DFT results

With LAK + Landauer transport, we obtain for Ni-site Al in the Σ5 (310)/[001] symmetric tilt GB of NiAl with the CsCl structure (3.86 at/nm² of solute) (remark: the same calculation in r2SCAN missed its lab check on pure metals' clean boundaries; the solute changed the boundary's structure; may not be converged) a segregation-induced change in GB specific resistance of 0.279 fΩ m², a specific resistance (resistance × area) of 0.874 fΩ m², a mean electron reflection probability of 46.6 % and a Landauer conductance per unit area of 0.5330 ×10¹⁵ S/m². With r2SCAN+rVV10//rev-vdW-DF2, we obtain for surface decomposition of AlI3* to AlI2* + I* on the Al termination of Al3Ti(110) (remark: this method puts whole depositions too far uphill) a reaction energy for separately adsorbed reactants and products of -0.06 eV. With r2SCAN+rVV10, we obtain for wurtzite Al0.75Sc0.25N with 8.33% Ga on the cation sublattice (fully relaxed Al32Sc12Ga4N48 supercell, one special quasi-random structure) a theoretical density of 3.601 g cm⁻³, an effective polar phonon frequency normal to the c axis of 617 cm-1 and an effective polar optical phonon frequency parallel to the c axis of 516 cm-1. With RPBE on r2SCAN+rVV10 geometries, we obtain for single Pt atom on freestanding pristine monolayer MoTe2 in the 1H phase (remark: not checked against measurements) a penetration barrier through the sheet from the most stable site of 0.88 eV. With DFT (r2SCAN), we obtain for a free-standing 1.79 nm thick (100) film of NiSi2 [Fm-3m] (13 atomic layers, both faces Si-terminated, 300 K, current along [011]) (remark: not checked against measurements) a G_ball/W of 13.8 G₀/nm, a ballistic conductance per unit cross-sectional area of 0.594 ×10¹⁵ S/m², a conductance per unit cross section relative to bulk in the ballistic limit of 1.08 and a conductivity relative to bulk at the same constant relaxation time of 1.11. With ωB97M-V/SMD//B3LYP-D4 with no outer waters and a literature proton hydration energy, we obtain for the aqueous half-reaction [RuO2(H2O)4]²⁺ + 2 e⁻ ⇌ [Ru(OH)4(H2O)2] (remark: this method missed its lab check; the method's mean absolute error on like measurements is 0.49 V) a standard reduction potential on the SHE scale of 1.83 V. With LAK on r2SCAN geometries, we obtain for an O atom (bonded to 1 In, 1 Ga and 2 Zn; to 1 In, 1 Ga and 1 Zn without the defect; 2.59 Å from the defect) at interstitial H (charge -1; as H on metal; nearest metals Zn at 1.8 Å, In at 1.9 Å, Zn at 2.5 Å, In at 3.4 Å and Zn at 3.5 Å) in amorphous InGaZnO4 generated with a cooling rate of 3 K/ps (remark: such values missed their lab check; a learned potential made the glass; usually not the lowest form at this charge; includes a lasting rearrangement of the glass) a C_Q(¹⁷O) of 3.95 MHz. Calculations on a polar o-phase (Pca21) HfO2 (010) film with 4 layers of metal ions and vacuum on both sides (polar along c, both faces bare) with r2SCAN+rVV10 (remark: not checked against measurements; it may have no barrier to the lower form; only metastable) yield an in-plane surface stress τ in the direction of the 5.04 Å cell vector (positive in tension) of -2.39 N/m, a diagonal component of the surface stress tensor perpendicular to the 5.04 Å lattice vector (tension taken as positive) of 1.02 N/m and a shear surface stress abs(f12) (axis 1 along the 5.04 Å lattice vector) of 0.01 N/m. Calculations on the ligand transfer F* + SiCl3(CH3) → Cl* + SiFCl2(CH3), which hands Cl to a top Al atom (originally bonded to 3 O and 3 F) on fluorinated α-Al2O3(0001), with 15.3 F per nm² (1.37 nm² cell) with HSE06-D3(BJ)//r2SCAN+rVV10 (remark: not checked against measurements; a surface atom is also pulled from its site) yield a reaction energy before product desorption, relative to the separated reactants of 1.62 eV. Calculations on a Ga atom (bonded to 4 O; 3.07 Å from the defect) at interstitial H (charge -1; as a hydroxyl; nearest metals Zn at 2.5 Å, Zn at 2.5 Å, In at 2.6 Å, In at 2.9 Å and In at 3.0 Å) in amorphous In-Ga-Zn-O (In:Ga:Zn = 4:2:3) with LAK on r2SCAN geometries (remark: such values missed their lab check; a learned potential made the glass; it may ionize in a larger cell; metals trap two of the electrons, and in HSE06 such forms are almost never as stable as charge +1) yield a C_Q (e²qQ/h) of ⁷¹Ga of 14.5 MHz. With DFT (r2SCAN), we obtain for SiO2 [P3121] (alpha-quartz form, [2-1-13] tensile test, cell otherwise relaxed) (remark: the indices depend on the axes' setting, which may be turned 180° about c from the usual one) a ΔV/V0 at 7.2% tensile strain of 6.8 %, a ΔV/V0 at 7.5% tensile strain of 6.9 %, a ΔV/V0 at 8.8% tensile strain of 7.1 %, a ΔV/V0 at 10% tensile strain of 7.3 %, a ΔV/V0 at 12.5% tensile strain of 7.9 % and a ΔV/V0 at 15% tensile strain of 8.3 %. Calculations on a Cu substitutional in Ge-I (1×10²⁰ cm⁻³ of defects in the -3 charge state, neglecting phonon-carrier scattering) with PBEsol (partly with r2SCAN force constants) + T-matrix and Boltzmann transport (remark: the same calculation in r2SCAN missed its lab check on dopants that give free carriers; from a small supercell, whose images affect the defect strongly; the host's gap nearly or wholly closes in this functional; sensitive to a small gap between the defect's levels) yield a lattice contribution to the thermal conductivity at 200 K of 44.8 W/m·K, a lattice contribution to the thermal conductivity at 400 K of 24.7 W/m·K and a lattice contribution to the thermal conductivity at 600 K of 16.9 W/m·K. Calculations on an O atom (bonded to 3 Ga; to 2 Ga and 1 Zn without the defect; 2.62 Å from the defect) at interstitial H (charge -1; as a hydroxyl; nearest metals Ga at 2.5 Å, Ga at 2.6 Å, Ga at 2.6 Å, Ga at 2.7 Å and Ga at 2.8 Å) in amorphous gallium zinc oxide with an atomic Ga:Zn ratio of 5:1 with DFT (r2SCAN) (remark: not checked against measurements; a learned potential made the glass; metals trap two of the electrons, and in HSE06 such forms are almost never as stable as charge +1; without the cell's charged background, about 0.2 eV higher per unit of positive charge; with the core hole its sign may differ) yield an O 1s binding energy shift without final-state effects, relative to the O average in the defect-free film of -0.07 eV and an initial-state O 1s core-level binding energy shift relative to the same atom in the defect-free structure of 0.35 eV. Calculations on the removal of one surface atom as ZnCl2(g) on initially bare wurtzite ZnO(10-10) with 0.7 O/nm² each replaced by 2 Cl (simulation cell with a 1.34 nm² cross-section parallel to the surface) with r2SCAN+rVV10 (remark: not checked against measurements; an upper bound) yield a lowest-energy removal cost among the sites examined, any ligands taken off the surface of 3.92 eV. Calculations on the ligand exchange reaction [Bi(H2O)8]³⁺ + C6H4N3⁻ → [Bi(C6H5N3)(OH)(H2O)6]²⁺ + H2O in water (ligand, in any protonation state: benzotriazole) with PBE0-D3(BJ)/SMD//B3LYP-D4 with 12 explicit outer waters (remark: the same calculation in ωB97M-V/SMD missed its lab check; the method's mean absolute error on like measurements is 2.2 log units) yield a log10 of the association constant at 25 °C of 5.0. With DLPNO-CCSD(T)/CBS//B3LYP-D4 plus ωB97M-V/SMD solvation, we obtain for the aqueous cleavage of the P-O bond of PH(O)(OCH2CH3)-OCH2CH3 by acid hydrolysis with H3O⁺ (3 further explicit waters, etchant at 1 mol/L, associative path) (remark: this method missed its lab check; probably too high, as the hydronium must stay beside the bond) a Gibbs free energy of association of the separated reactants into the reactant complex at 25 °C of 21.7 kJ/mol, a Gibbs free energy of the first transition state (P-O bond formation) relative to the separated reactants at 25 °C of 122.3 kJ/mol, a free energy of intermediate 1 (adduct) at 25 °C with respect to the separated reactants of 103.4 kJ/mol, a ΔG‡(TS2, H transfer) measured from the separated reactants at 25 °C of 108.3 kJ/mol and a G_rel of intermediate 2 (adduct, 25 °C, reference: reactants at infinite separation) of 107.0 kJ/mol.